First-principles data

## gaseous Al(CH3)3, 10 Pa diluted in 100 Pa N₂
PBE0-D3(BJ) results
remark: not checked against measurements
log10 of the equilibrium fraction of formula units that are monomers (100 °C): 0.0
log10 of the equilibrium fraction of formula units that are monomers (200 °C): 0.0
log10 of the equilibrium fraction of formula units that are monomers (300 °C): 0.0
log10 of the equilibrium fraction of formula units that are monomers (400 °C): 0.0

## diamond cubic silicon [No. 227], Mo interstitial defect (Moᵢ), charge +1, spin 1/2, about C3v symmetry, nucleus: Si with 4 Si at 2.35 to 2.46 Å and 1 Mo at 2.72 Å, 2.72 Å from the atom with the most spin, mean of 3 alike
DD-PBE0 on HSE06 geometries results
remark: sensitive to the k-mesh
net spin on the atom (in its Voronoi cell): 0.058 electrons

## methylated amorphous SiO2 (a model of SiOCH), with 2.8 Si-CH3 and 1.4 OH per nm², bis(cyclopentadienyl)cobalt adsorbed on a full inhibitor layer of (dimethylamino)trimethylsilane (bound by SiMe3(NMe2) + H* → SiC3H9* + C2H7N; 0.7 per nm²), 1.45 nm² cell, gas at 10 Pa
transition-state theory on rev-vdW-DF2//r2SCAN+rVV10 results
remark: not checked against measurements; one patch of a glass that a learned potential made; the slab may have a lower form; with estimated vibrations
log10 of the equilibrium fractional coverage by the intact molecule, ignoring reactions (250 °C): -7.7

## amorphous phase of In-Ga-Zn-O with 2:1:1 cation stoichiometry, O atom (bonded to 2 In, 1 Ga and 1 Zn; 3.95 Å from the defect) at interstitial H (charge -1; as a hydroxyl; nearest metals Zn at 2.4 Å, Ga at 2.9 Å, In at 2.9 Å, In at 2.9 Å and In at 3.0 Å)
r²SCAN results
remark: such values missed their lab check; a learned potential made the glass; it may ionize in a larger cell; metals trap two of the electrons, and in HSE06 such forms are almost never as stable as charge +1; the sign means little, as η is near 1
quadrupole coupling C_Q of ¹⁷O: 1.99 MHz
field-gradient asymmetry η: 0.95

## rock-salt AlN with 6.25% Hf substitution and 2.08% compensating cation vacancies (both per cation site), fully relaxed Al₄₄Hf₃N₄₈ supercell, one special quasi-random structure
LDA results
remark: not checked against measurements
lattice constant a: 4.057 Å

## clean anatase TiO₂(101) surface, ordered monolayer of the carboxylic acid C19H38O2 (R-COOH → RCOO* + H*, R = octadecyl, H* on a surface anion), 5.17 molecules per square nanometre, with 2 in the computational cell
rev-vdW-DF2 results
number of gauche bonds in the tails: 0 per cell
mean number of bonds to the surface: 1 per molecule
mean bond length from the molecule's O to the surface's Ti: 1.96 Å

## ZrO₂:Cd (Pca2₁, 6.25% cation-site substitution, 3.12% of O sites vacant for charge balance), fully relaxed, one Zr₃₀Cd₂O₆₂ special quasirandom structure (SQS), single-domain, x_1 along the long axis and x_3 along P, with P referenced to fluorite
LDA results
remark: not checked against measurements
piezoelectric constant d33: -2.9 pm/V
piezoelectric constant d31: 0.9 pm/V
piezoelectric constant d32: -3.8 pm/V
piezoelectric constant d15: -0.3 pm/V
piezoelectric constant d24: 8.9 pm/V
piezoelectric constant d33,f of a clamped film (along c): -3.94 pm/V

## NH on unpassivated, bare Cu(111), molecular adsorption, coverage 1.14 nm⁻²
RPBE results
shortest bond from adsorbate N to surface Cu: 1.92 Å

## R3m InGaZnO₄ with 25% of the Ga atoms replaced by Si (3.1×10²¹ cm⁻³), gallium and zinc occupying different crystal layers, neutral dopant superlattice, r2SCAN cell parameters of the undoped host, SOC excluded
TASK on r2SCAN geometries results
remark: not checked against measurements
shift of the valence band edge on doping (aligned at the host's cores): -0.150 eV
spectral weight kept by the valence band edge: 96 %
share of the valence band edge on Si: 0.1 %
shift of the conduction band edge on doping (aligned at the host's cores): -0.212 eV
spectral weight kept by the conduction band edge: 97 %
share of the conduction band edge on Si: 3.3 %

## gas-phase ion-pair formation e⁻ + InMe2(O2CH) → InMe(O2CH)⁺ + CH3⁻ + e⁻
CCSD(T)//ωB97X-D3(BJ) results
remark: not checked against measurements
thermochemical threshold energy at 0 K: 9.51 eV

## Al(CH₃)₃* on Al-terminated θ-CuAl₂(001) with 5.5 Cl* per nm² already present, slab cell with a surface area of 1.46 nm²
r2SCAN+rVV10//rev-vdW-DF2 results
remark: the same calculation in rev-vdW-DF2 missed its lab check on clean surfaces; the surface itself rearranges; the layer rearranges into a higher form than its reference, and a lower one may exist
adsorption energy (negative if bound): -0.99 eV

## underdense amorphous InGaZnO₄ of density 5.24 g/cm³, O atom (bonded to 3 In and 1 Zn; 3.44 Å from the defect) at an O vacancy (charge +2; the missing O was bonded to 1 In, 1 Ga and 1 Zn; nearest metals In at 2.2 Å, Zn at 2.2 Å, Ga at 2.8 Å, Zn at 3.1 Å and In at 3.5 Å)
LAK on r2SCAN geometries results
remark: such values missed their lab check; a learned potential made the glass; includes a lasting rearrangement of the glass
quadrupole coupling C_Q of ¹⁷O: 3.64 MHz

## Rh₂Si [No. 62], Si-site vacancy (V_Si)
r²SCAN results
remark: this method missed its lab check on diffusion in compounds
migration barrier (along a): 2.63 eV
activation energy of diffusion, formation plus migration (along a, stoichiometric crystal at 300 °C): 4.06 eV

## the gas-phase reaction CH3CH2SH + Si(OCH3)(OSiH3)3 → CH3OH + Si(OSiH3)3(SCH2CH3), second reactant: a molecular model of a methoxy group; surface modeled: silica
transition-state theory with Eckart tunneling on PW6B95-D3(BJ)//ωB97X-D3(BJ) results
remark: not checked against measurements
log10 of the rate constant in cm³ molecule⁻¹ s⁻¹ (100 °C, high-pressure limit): -34.0
log10 of the rate constant in cm³ molecule⁻¹ s⁻¹ (200 °C, high-pressure limit): -30.4
log10 of the rate constant in cm³ molecule⁻¹ s⁻¹ (300 °C, high-pressure limit): -28.0
log10 of the rate constant in cm³ molecule⁻¹ s⁻¹ (400 °C, high-pressure limit): -26.3

## an isolated pair of neutral S and Cr atoms, lowest electronic state found
scalar-relativistic r2SCAN results
highest occupied orbital energy (0.2 Å apart): -5.81 eV
highest occupied orbital energy (0.25 Å apart): -5.10 eV
highest occupied orbital energy (0.3 Å apart): -4.94 eV
highest occupied orbital energy (0.35 Å apart): -4.95 eV
highest occupied orbital energy (0.4 Å apart): -3.61 eV
highest occupied orbital energy (0.45 Å apart): -3.46 eV

## reaction AlCl3* → AlCl2* + Cl* on Al/Ni-terminated NiAl(110) precovered with 7.5 Cl per nm², slab cell with a surface area of 0.94 nm²
r2SCAN+rVV10//rev-vdW-DF2 results
remark: the same calculation in rev-vdW-DF2 missed its lab check on clean surfaces' barriers; the barrier may be too high, as the path starts above the reactants' lowest state; the saddle has no imaginary mode on a rigid slab
energy of the transition state less that on the clean surface, both relative to the gas: 1.73 eV

## a free-standing (112) film of 8 cation layers cut from tetragonal (P42/nmc) ZrO2, indexed on a 3.6 × 3.6 × 5.2 Å cell, with 1 HCl taken up on each face per 37 Å² cell
r2SCAN+rVV10 results
remark: not checked against measurements; it may have no barrier to the lower form; sensitive to the arrangement of H; only metastable
spacing between cation layers 7 and 8 (counted from the face with the higher vacuum level): 1.686 Å

## [Ga(C₄H₂O₄)(H₂O)₄]⁺(aq), octahedral, singlet, ligand bound by 2 carboxyl O; ligand, in any protonation state: maleate
ωB97M-V/SMD//B3LYP-D4 with no outer waters results
intrinsic atomic orbital charge on Ga: 1.36 e
intrinsic atomic orbital charge on the maleate ligand: -1.29 e
mean intrinsic atomic orbital charge per water ligand: 0.23 e
intrinsic atomic orbital charge on the most positive H: 0.452 e

## lone rhodium atom on a free-standing one-layer 1H-WS₂ membrane with a top-side S vacancy dimer, adsorption from the upper side, relaxed
r2SCAN+rVV10 results
remark: this method missed its lab check
height above the sheet's mid-plane: 1.89 Å

## TiAlN₂ [No. 141], vacancy-mediated migration of Ni, atomically ordered alloy, impurity substituting for nitrogen and paired with a vacant nitrogen site
r²SCAN results
remark: not checked against measurements
solute-vacancy binding energy (positive if they attract): 1.06 eV

## C [Fd-3m], As on C's site, charge +1, no free-carrier scattering, 1e20 defects/cm³
HSE06 (partly with r2SCAN force constants) + T-matrix and Boltzmann transport results
remark: the same calculation in r2SCAN missed its lab check on dopants that give free carriers; from a small supercell, whose images affect the defect strongly
mean phonon-defect scattering rate (4 THz): 1.6 ns⁻¹
mean phonon-defect scattering rate (6 THz): 16 ns⁻¹
mean phonon-defect scattering rate (8 THz): 220 ns⁻¹
mean phonon-defect scattering rate (12 THz): 150 ns⁻¹
mean phonon-defect scattering rate (16 THz): 87 ns⁻¹
mean phonon-defect scattering rate (24 THz): 90 ns⁻¹

## Cl_O in amorphous Ga-Zn oxide (Ga:Zn = 2:1), O position with first-shell Ga at 1.86, 1.92, 2.02 Å in the undefected host, EF at the CB minimum, (1/2)Cl₂ and (1/2)O₂ as energy references
r²SCAN results
remark: a learned potential made the glass; not checked against measurements; one site in one model
formation energy (charge +1): 2.02 eV
formation energy (charge -1): 2.60 eV

## the second transition state in the aqueous cleavage of the Si-H bond of SiH(SiH3)2-H (a cluster model of silicon) by HF2⁻ with NH4⁺, 3 further explicit waters, etchant at 1 mol/L, its parts already together, associative path; at this point: Si-H breaks and H transfer
B3LYP-D4/C-PCM results
Si-H distance (bond to the leaving group): 1.848 Å
magnitude of the imaginary frequency: 244 cm-1

## amorphous indium-zinc oxide (1:3 In:Zn), O atom (neighbours Zn at 1.90 Å (which has 4 O), Zn at 1.92 Å (3 O), Zn at 2.13 Å (5 O), Zn at 2.16 Å (5 O); 3.42 Å from the defect) at an O vacancy (charge +1; the missing O was bonded to 1 In and 3 Zn; nearest metals Zn at 1.8 Å, Zn at 2.0 Å, Zn at 2.4 Å, In at 2.6 Å and Zn at 3.1 Å)
r²SCAN results
remark: not checked against measurements; a learned potential made the glass; it may ionize in a larger cell; this form is never the stable one in HSE06
isotropic ¹⁷O hyperfine coupling: -19.6 MHz
principal ¹⁷O hyperfine value (smallest in size): -12.9 MHz
principal ¹⁷O hyperfine value (middle in size): -13.0 MHz
principal ¹⁷O hyperfine value (largest in size): -33.0 MHz

## amorphous HfO₂ with 6.7 F/nm², reaction Hf* + 4 F* + 4 HI(g) → Hf vacancy + HfI4(g) + 4 HF(g) at a top Hf atom (originally bonded to 5 F and 1 O), 1.19 nm² slab cell
RPBE//r2SCAN+rVV10 results
remark: r2SCAN+rVV10 missed its lab check on which materials etch; one patch of a glass that a learned potential made; the surface is metastable, as it has a lower form
overall reaction energy per atom removed: 3.00 eV

## CH₃O* dissociation to HCHO* + H* on the Al₃Sc(111) surface exposing both Al and Sc
harmonic transition-state theory on optB88-vdW//rev-vdW-DF2 results
remark: the same calculation in rev-vdW-DF2 missed its lab check on barriers
log10 of the forward rate constant in s⁻¹ (200 °C): 0.3
log10 of the forward rate constant in s⁻¹ (300 °C): 2.4
log10 of the forward rate constant in s⁻¹ (400 °C): 3.9
log10 of the backward rate constant in s⁻¹ (300 °C, per site at unit coverages): 4.3

## gas-phase dissociative electron attachment e⁻ + Mg(OH)(OtBu) → Mg(OtBu) + OH⁻
r2SCAN-D4//ωB97X-D3(BJ) results
remark: not checked against measurements
thermochemical threshold energy at 0 K: 2.81 eV

## Si(NH₂)₂F-NHSiH₃ + H₃O⁺ acid hydrolysis reaction in water (Si–N cleavage, silicon nitride cluster model), with 3 extra explicit water molecules and 1 M etchant, via an associative route
LC-ωPBE-D3(BJ)/SMD//B3LYP-D4 results
remark: this method missed its lab check
Gibbs energy of the fourth transition state relative to the separated reactants (Si-O forms, 25 °C): -38.8 kJ/mol
Gibbs energy of the fourth intermediate relative to the separated reactants (adduct, 25 °C): -54.4 kJ/mol
Gibbs energy of the fifth transition state relative to the separated reactants (3 H transfers, 25 °C): -36.7 kJ/mol
Gibbs energy of the fifth intermediate relative to the separated reactants (adduct, 25 °C): -98.2 kJ/mol
Gibbs energy of the sixth transition state relative to the separated reactants (Si-N breaks, 25 °C): -66.7 kJ/mol
Gibbs energy of the product complex relative to the separated reactants (25 °C): -99.6 kJ/mol

## the gas-phase dissociation ScCl2(OiPr)⁺ → ScCl2 + OiPr⁺ (rearranged)
ωB97M-V//ωB97X-D3(BJ) results
remark: not checked against measurements
dissociation energy at 0 K: 0.93 eV

## CH₃ adsorbed on Al-terminated γ-TiAl(110), slab cell with a surface area of 1.37 nm²
optB88-vdW//rev-vdW-DF2 results
remark: not checked against measurements; the surface itself rearranges; at best metastable in rev-vdW-DF2; lies above a mixture of thinner and denser layers in rev-vdW-DF2; may be far too high, as forms that rebuild the surface were set aside
mean adsorption energy per adsorbate (negative if bound) (13.9 per nm²): -1.43 eV

## gas-phase dissociative ionization e⁻ + Al(acac)2 → Al(acac)⁺ + acac + 2 e⁻, acac: acetylacetonato
r2SCAN-D4//ωB97X-D3(BJ) results
remark: not checked against measurements
thermochemical threshold energy at 0 K: 11.64 eV

## amorphous Al2O3 with 7.2 OH per nm², reaction [C2H2N3]* + Mo(CO)6 → [C2H2N3]Mo(CO)5* + CO at a full inhibitor layer of 1,2,4-triazole (bound by triazole + OH* → C2H2N3* + H2O; 2.7 per nm²), less one molecule per cell,, 1.11 nm² cell, gas at 10 Pa
transition-state theory on ωB97M-V//r2SCAN+rVV10 results
remark: not checked against measurements; an unconfirmed saddle; one patch of a glass that a learned potential made; the separated products may be too high; the slab has a lower form; with estimated vibrations
log10 of the net rate per site in s⁻¹, ignoring competing reactions (150 °C): -9.8
log10 of the net rate per site in s⁻¹, ignoring competing reactions (250 °C): -7.9
log10 of the net rate per site in s⁻¹, ignoring competing reactions (350 °C): -6.5